Task: estimate the rev-vdW-DF2 result for Al(N(CH3)2)2(CH3) adsorbed on Al-terminated D023-ZrAl3(110) (remark: this method missed its lab check).
Answer: Ead (negative = bound) -2.81 eV and formation energy (reference phases: Al(s), CH4(g), NH3(g), H2(g)) 1.09 eV

Task: estimate the r²SCAN+rVV10 result for octafluorocyclobutane adsorbed on amorphous Al2O3 with 7.2 F per nm² (coverage 0.90 per nm², intact) (remark: not checked against measurements; one small patch, and a learned potential made the glass; the surface is metastable, as it has a lower form).
Answer: energy of adsorption, negative when adsorption is favorable -0.60 eV

Task: estimate the optB88-vdW//rev-vdW-DF2 result for N2H4 on the (10-15) face of ruthenium precovered by N,N′-dimethylacetamidinate at 2.4 per nm² (1.69 nm² cell, Me-amd: N,N'-dimethylacetamidinate) (remark: the same calculation in rev-vdW-DF2 missed its lab check on clean surfaces).
Answer: Ead (negative = bound) -1.45 eV

Task: estimate the HSE06-D3//r²SCAN+rVV10 result for SiMe2(NMe2)2 adsorbed on bare monoclinic HfO2(001) (molecular adsorption, coverage 0.95 nm⁻²) (remark: not checked against measurements; the surface is metastable, as it has a lower form; a bond of the surface opens).
Answer: energy of adsorption, negative when adsorption is favorable -2.20 eV

Task: estimate the rev-vdW-DF2//r²SCAN+rVV10 result for Si(OEt)4 adsorbed on fluorinated anatase TiO2(101), with 5.2 terminal F and 5.2 bridging F per nm² (coverage 0.86 per nm², intact) (remark: not checked against measurements; the gap nearly closes, so it's sensitive to the cell and method).
Answer: energy of adsorption, negative when adsorption is favorable -0.50 eV

Task: estimate the rev-vdW-DF2//r²SCAN+rVV10 result for dicobalt hexacarbonyl tert-butylacetylene adsorbed on a free monolayer of WS2 (molecular adsorption, coverage 0.72 nm⁻²) (remark: not checked against measurements).
Answer: energy of adsorption, negative when adsorption is favorable -0.72 eV

Q: What does rev-vdW-DF2//r²SCAN+rVV10 give for EtOH adsorbed on GaN(0001), with H on three in four of the top Ga atoms (molecular adsorption, coverage 0.95 nm⁻²) (remark: not checked against measurements; the slab has an unscreened polarization field)?
A: The energy of adsorption, negative when adsorption is favorable is -1.38 eV.

Q: What does rev-vdW-DF2//r²SCAN+rVV10 give for aniline adsorbed on hydroxylated monoclinic ZrO2(-111), with 2.3 terminal OH, 2.3 bridging OH and 2.3 H2O per nm² (molecular adsorption, coverage 0.75 nm⁻²) (remark: not checked against measurements)?
A: The energy of adsorption, negative when adsorption is favorable is -1.14 eV.

Task: estimate the r²SCAN+rVV10//rev-vdW-DF2 result for O2 adsorbed on Rh(111) precovered with 1.9 (MeCp) per nm² (1.57 nm² cell) (remark: the same calculation in rev-vdW-DF2 missed its lab check on clean surfaces; the slab's lower magnetic state isn't used).
Answer: Ead (negative = bound) -1.91 eV

Q: What does RPBE//rev-vdW-DF2 give for SiHCl3 adsorbed on Si-terminated Mo3Si(110) precovered with 14.8 F per nm² (A = 1.35 nm²) (remark: the same calculation in rev-vdW-DF2 missed its lab check on clean surfaces; the surface itself rearranges; the layer rearranges into a lower form than its reference; may include a further rebuilding of the surface)?
A: The Ead (negative = bound) is 0.18 eV.

Task: estimate the rev-vdW-DF2 result for MoF6 adsorbed on Mo(321) precovered with 10.8 F per nm² (1.11 nm² cell) (remark: this method missed its lab check on clean surfaces; it may split as it lands).
Answer: Ead (negative = bound) -0.78 eV

Q: What does optB88-vdW//rev-vdW-DF2 give for CH2CNH adsorbed on Al/Cu-terminated η2-CuAl(001) (axes b < c < a) (remark: the same calculation in rev-vdW-DF2 missed its lab check)?
A: The Ead (negative = bound) is -2.93 eV and the formation energy E_f with respect to gaseous CH4, NH3 and H2 is 1.31 eV.

Task: estimate the HSE06-D3//r²SCAN+rVV10 result for RuO4 adsorbed on fluorinated bixbyite In2O3(111) with 3.4 bridging F per nm² (molecular adsorption, coverage 0.56 nm⁻²) (remark: not checked against measurements).
Answer: energy of adsorption, negative when adsorption is favorable -0.87 eV

Task: estimate the RPBE//rev-vdW-DF2 result for C2H4 adsorbed on the mixed aluminum/rhodium-terminated (110) face of RhAl already covered with 5.9 AlCl species per square nanometer (A = 1.01 nm²) (remark: the same calculation in rev-vdW-DF2 missed its lab check on clean surfaces).
Answer: Ead (negative = bound) 0.45 eV and coverage-induced change in adsorption energy from the clean surface (positive if weaker) 0.90 eV

Q: What does rev-vdW-DF2 give for CH3CH2OH adsorbed on Ir(111) precovered with 2.9 CH2CHCH2 per nm² (1.03 nm² cell) (remark: this method missed its lab check on clean surfaces)?
A: The Ead (negative = bound) is -0.57 eV.

Q: What does RPBE//rev-vdW-DF2 give for Al(CH3)3 adsorbed on an Al/Ni-terminated NiAl(110) slab already carrying 1.2 dmap per nm² (1.64 nm² cell, dmap: 1-dimethylamino-2-propoxide) (remark: the same calculation in rev-vdW-DF2 missed its lab check on clean surfaces; the layer rearranges into a lower form than its reference; the search may have missed a lower arrangement of the layer)?
A: The Ead (negative = bound) is 0.03 eV.

Q: What does HSE06-D3//r²SCAN+rVV10 give for MeOH adsorbed on Si(111), with one OH on each top Si atom (molecular adsorption, coverage 0.87 nm⁻²) (remark: not checked against measurements; an idealized termination)?
A: The energy of adsorption, negative when adsorption is favorable is -0.78 eV.

Q: What does RPBE//rev-vdW-DF2 give for SiH3N(CH3)2 adsorbed on the Ni/Si-terminated (111) surface of NiSi precovered with Ni at 7.8 nm⁻² (A = 1.16 nm²) (remark: the same calculation in rev-vdW-DF2 missed its lab check on clean surfaces; an adsorbed state may be short-lived; it may split as it lands)?
A: The Ead (negative = bound) is -1.16 eV.

Task: estimate the ωB97M-V//r²SCAN+rVV10 result for Ta(NMe2)5 adsorbed on Ge(100)-(2×1), with one H on each dimer atom (molecular adsorption, coverage 0.78 nm⁻²) (remark: not checked against measurements; at best metastable, as a reacted form is lower in r2SCAN+rVV10).
Answer: energy of adsorption, negative when adsorption is favorable -1.00 eV

Q: What does HSE06-D3//r²SCAN+rVV10 give for NH2 on an initially clean (110) surface of GaP (molecular adsorption, coverage 0.80 nm⁻²) (remark: the same calculation in r2SCAN+rVV10 missed its lab check)?
A: The energy of adsorption, negative when adsorption is favorable is -1.70 eV.

Q: What does r²SCAN+rVV10//rev-vdW-DF2 give for adsorbed CH3NC(CH3)NCH2 on Al/Ru-terminated RuAl(110) (remark: the same calculation in rev-vdW-DF2 missed its lab check; the slab's lower magnetic state isn't used)?
A: The Ead (negative = bound) is -3.53 eV and the formation energy E_f with respect to gaseous CH4, NH3 and H2 is 3.39 eV.

Task: estimate the r²SCAN+rVV10//rev-vdW-DF2 result for Si2Cl6 on Si-terminated tetragonal MoSi2(112) in the presence of preadsorbed iodine (4.8 × 10¹⁴ atoms/cm²) (A = 1.24 nm²) (remark: the same calculation in rev-vdW-DF2 missed its lab check on clean surfaces).
Answer: Ead (negative = bound) -0.44 eV and coverage-induced change in adsorption energy from the clean surface (positive if weaker) 0.16 eV

Q: What does HSE06-D3//r²SCAN+rVV10 give for SiH2(NEt2)2 adsorbed on bare β-Ga2O3(010) (coverage 0.49 per nm², intact) (remark: not checked against measurements; partly dissociated, with a bond stretched by over 18%; the surface is metastable, as it has a lower form; at best metastable, as a reacted form is lower in r2SCAN+rVV10)?
A: The energy of adsorption, negative when adsorption is favorable is -3.05 eV.

Q: What does ωB97M-V//r²SCAN+rVV10 give for Sn(NMe2)4 adsorbed on a free monolayer of WSe2 (molecular adsorption, coverage 0.66 nm⁻²) (remark: not checked against measurements)?
A: The energy of adsorption, negative when adsorption is favorable is -0.91 eV.